Calculated properties

Crystal & Case & Theory & Remark & Result \\
\hline
one W atom on free-standing monolayer 1H-MoS2 with a vacancy of one Mo and all its six S neighbours & where it lands, in a periodic sheet of 74 atoms & r2SCAN+rVV10 & - & absolute HOMO level on the vacuum scale, atom side -5.78 eV; energy of the lowest unoccupied state referenced to the atom-side vacuum level -5.42 eV \\
one Al atom on free-standing pristine monolayer 1H-MoTe2 & where it lands, in a periodic sheet of 63 atoms & r2SCAN+rVV10 & - & absolute HOMO level on the vacuum scale, atom side -4.20 eV; energy of the lowest unoccupied state referenced to the atom-side vacuum level -3.81 eV \\
one Bi atom on free-standing monolayer 1T-PtSe2 with one Se vacancy in the upper face & where it lands from above, in a periodic sheet of 47 atoms & r2SCAN+rVV10 & - & absolute HOMO level on the vacuum scale, atom side -5.36 eV; energy of the lowest unoccupied state referenced to the atom-side vacuum level -5.21 eV \\
lone Ag atom on a substrate-free h-BN monolayer having a single vacancy at an N site & where it lands from above, in a periodic sheet of 71 atoms & r2SCAN+rVV10 & - & absolute HOMO level on the vacuum scale, atom side -4.53 eV; energy of the lowest unoccupied state referenced to the atom-side vacuum level -2.20 eV \\
one W adatom on freestanding monolayer h-BN with a single V_B, in-plane lattice expanded by 4% biaxially & where it lands, in a periodic sheet of 71 atoms & r2SCAN+rVV10 & - & absolute HOMO level on the vacuum scale, atom side -3.99 eV; energy of the lowest unoccupied state referenced to the atom-side vacuum level -1.94 eV \\
Ni single atom on pristine 1T-phase ZrS$_2$ monolayer, free-standing & where it lands, in a periodic sheet of 48 atoms & r2SCAN+rVV10 & - & absolute HOMO level on the vacuum scale, atom side -6.20 eV; energy of the lowest unoccupied state referenced to the atom-side vacuum level -5.17 eV \\
Rh (single atom) / free-standing 1L h-BN with tetravacancy (1 N + 3 adjacent atoms missing) & where it lands, in a periodic sheet of 68 atoms & r2SCAN+rVV10 & - & absolute HOMO level on the vacuum scale, atom side -5.98 eV; energy of the lowest unoccupied state referenced to the atom-side vacuum level -5.06 eV \\
free-standing monolayer 1H-MoSe2 with O in place of one Se of the upper face & in a periodic sheet of 81 atoms & HSE06+rVV10 on r2SCAN+rVV10 geometries & - & highest filled level relative to the vacuum (upper face) -5.86 eV; lowest empty level relative to the vacuum (upper face) -3.95 eV \\
isolated Nb atom on a suspended pristine GaS monolayer & where it lands, in a periodic sheet of 64 atoms & r2SCAN+rVV10 & - & absolute HOMO level on the vacuum scale, atom side -3.93 eV; energy of the lowest unoccupied state referenced to the atom-side vacuum level -3.39 eV \\
one Mn atom on free-standing pristine monolayer 1H-MoTe2 & where it lands, in a periodic sheet of 63 atoms & HSE06+rVV10 on r2SCAN+rVV10 geometries & - & absolute HOMO level on the vacuum scale, atom side -4.24 eV; energy of the lowest unoccupied state referenced to the atom-side vacuum level -3.68 eV \\
isolated Li atom on a suspended pristine GaS monolayer & where it lands, in a periodic sheet of 64 atoms & r2SCAN+rVV10 & the spin state depends on the k-mesh & absolute HOMO level on the vacuum scale, atom side -3.26 eV; energy of the lowest unoccupied state referenced to the atom-side vacuum level -3.14 eV \\
one Sb atom on free-standing monolayer 1H-MoTe2 with one Te vacancy in the upper face & where it lands from above, in a periodic sheet of 62 atoms & r2SCAN+rVV10 & - & absolute HOMO level on the vacuum scale, atom side -5.10 eV; energy of the lowest unoccupied state referenced to the atom-side vacuum level -4.89 eV \\
one Al atom on a free-standing 1H-WSe$_2$ monolayer with an Se tetravacancy, two adjacent sites vacant in both the top and bottom faces & where it lands, in a periodic sheet of 77 atoms & r2SCAN+rVV10 & - & absolute HOMO level on the vacuum scale, atom side -5.12 eV; energy of the lowest unoccupied state referenced to the atom-side vacuum level -4.60 eV \\
one W atom on free-standing pristine monolayer 1T-PtSe2 & where it lands, in a periodic sheet of 48 atoms & r2SCAN+rVV10 & - & absolute HOMO level on the vacuum scale, atom side -5.24 eV; energy of the lowest unoccupied state referenced to the atom-side vacuum level -4.76 eV \\
single Zn atom on S-deficient freestanding monolayer GaS, one S atom removed from the top surface & where it lands from above, in a periodic sheet of 63 atoms & r2SCAN+rVV10 & - & absolute HOMO level on the vacuum scale, atom side -5.87 eV; energy of the lowest unoccupied state referenced to the atom-side vacuum level -4.08 eV \\
one In adatom on free-standing monolayer 1H-MoS$_2$ with a 21.8° pentagon-heptagon tilt boundary containing S-S bonds & where it lands, in a periodic sheet of 120 atoms & HSE06+rVV10 on r2SCAN+rVV10 geometries & the cell has a second, opposite boundary; the spin state depends on the k-mesh & absolute HOMO level on the vacuum scale, atom side -5.51 eV; energy of the lowest unoccupied state referenced to the atom-side vacuum level -5.13 eV \\
one Cs atom on free-standing pristine monolayer GaS & where it lands, in a periodic sheet of 64 atoms & r2SCAN+rVV10 & the spin state depends on the k-mesh & absolute HOMO level on the vacuum scale, atom side -2.19 eV; energy of the lowest unoccupied state referenced to the atom-side vacuum level -2.09 eV \\
Mo single atom on pristine 1T-phase ZrS$_2$ monolayer, free-standing & where it lands, in a periodic sheet of 48 atoms & r2SCAN+rVV10 & - & absolute HOMO level on the vacuum scale, atom side -5.91 eV; energy of the lowest unoccupied state referenced to the atom-side vacuum level -4.75 eV \\
Cu adatom on free-standing 1H-MoSe$_2$ monolayer with a Mo monovacancy & where it lands, in a periodic sheet of 80 atoms & HSE06+rVV10 on r2SCAN+rVV10 geometries & the spin state depends on the k-mesh & absolute HOMO level on the vacuum scale, atom side -5.45 eV; energy of the lowest unoccupied state referenced to the atom-side vacuum level -4.88 eV \\
one Mo atom on free-standing monolayer 1H-MoS2 with a 21.8° tilt boundary of pentagons and heptagons, with S-S bonds & where it lands, in a periodic sheet of 120 atoms & HSE06+rVV10 on r2SCAN+rVV10 geometries & the cell has a second, opposite boundary; the spin state depends on the k-mesh & absolute HOMO level on the vacuum scale, atom side -5.82 eV; energy of the lowest unoccupied state referenced to the atom-side vacuum level -5.39 eV \\
free-standing monolayer 1H-WS2 with two S vacancies, one in each face and as close as they can be & in a periodic sheet of 79 atoms & HSE06+rVV10 on r2SCAN+rVV10 geometries & - & top filled electronic level, measured from the vacuum level -6.18 eV; bottom empty electronic level, measured from the vacuum level -4.34 eV \\
single Mo atom on Se-deficient freestanding monolayer GaSe, one Se atom removed from the top surface & where it lands from above, in a periodic sheet of 63 atoms & r2SCAN+rVV10 & - & absolute HOMO level on the vacuum scale, atom side -5.46 eV; energy of the lowest unoccupied state referenced to the atom-side vacuum level -4.64 eV \\
one Cu atom on free-standing monolayer h-BN with a four-atom hole (one B and its three neighbours) & where it lands, in a periodic sheet of 68 atoms & HSE06+rVV10 on r2SCAN+rVV10 geometries & - & absolute HOMO level on the vacuum scale, atom side -2.95 eV; energy of the lowest unoccupied state referenced to the atom-side vacuum level -2.11 eV \\
one Ta atom on suspended single-layer 1H-WSe$_2$ with a vacancy cluster of one W plus its six nearest-neighbour Se atoms & where it lands, in a periodic sheet of 74 atoms & HSE06+rVV10 on r2SCAN+rVV10 geometries & - & absolute HOMO level on the vacuum scale, atom side -5.43 eV; energy of the lowest unoccupied state referenced to the atom-side vacuum level -5.13 eV \\
lone Sc atom on a substrate-free pristine 1H-WS$_2$ single layer & where it lands, in a periodic sheet of 81 atoms & HSE06+rVV10 on r2SCAN+rVV10 geometries & - & absolute HOMO level on the vacuum scale, atom side -3.82 eV; energy of the lowest unoccupied state referenced to the atom-side vacuum level -3.45 eV \\
single Mn atom on Se-deficient freestanding monolayer 1T-HfSe$_2$, with a closest pair of Se atoms removed from the top and bottom surfaces & where it lands, in a periodic sheet of 46 atoms & r2SCAN+rVV10 & - & absolute HOMO level on the vacuum scale, atom side -4.76 eV; energy of the lowest unoccupied state referenced to the atom-side vacuum level -4.65 eV \\
one Bi atom on free-standing pristine monolayer 1T-ZrS2 & where it lands, in a periodic sheet of 48 atoms & r2SCAN+rVV10 & the spin state depends on the k-mesh & absolute HOMO level on the vacuum scale, atom side -4.77 eV; energy of the lowest unoccupied state referenced to the atom-side vacuum level -4.68 eV \\
single Cs atom on suspended single-layer 1H-MoSe$_2$ with one V_Se in the top face & where it lands from above, in a periodic sheet of 80 atoms & HSE06+rVV10 on r2SCAN+rVV10 geometries & - & absolute HOMO level on the vacuum scale, atom side -4.67 eV; energy of the lowest unoccupied state referenced to the atom-side vacuum level -3.40 eV \\
lone Rh atom on a substrate-free pristine 1H-WS$_2$ single layer & where it lands, in a periodic sheet of 81 atoms & HSE06+rVV10 on r2SCAN+rVV10 geometries & - & absolute HOMO level on the vacuum scale, atom side -5.53 eV; energy of the lowest unoccupied state referenced to the atom-side vacuum level -4.30 eV \\
single Pd atom on suspended single-layer 1H-MoSe$_2$ with one V_Se in the top face & where it lands from above, in a periodic sheet of 80 atoms & HSE06+rVV10 on r2SCAN+rVV10 geometries & - & absolute HOMO level on the vacuum scale, atom side -5.72 eV; energy of the lowest unoccupied state referenced to the atom-side vacuum level -4.01 eV \\
one Bi adatom on free-standing monolayer 1H-MoS$_2$ with a 21.8° pentagon-heptagon tilt boundary containing S-S bonds & where it lands, in a periodic sheet of 120 atoms & HSE06+rVV10 on r2SCAN+rVV10 geometries & the cell has a second, opposite boundary & absolute HOMO level on the vacuum scale, atom side -5.48 eV; energy of the lowest unoccupied state referenced to the atom-side vacuum level -5.08 eV \\
one Na atom on free-standing monolayer 1H-MoTe2 with one Te vacancy in the upper face & where it lands from above, in a periodic sheet of 62 atoms & HSE06+rVV10 on r2SCAN+rVV10 geometries & - & absolute HOMO level on the vacuum scale, atom side -4.91 eV; energy of the lowest unoccupied state referenced to the atom-side vacuum level -3.75 eV \\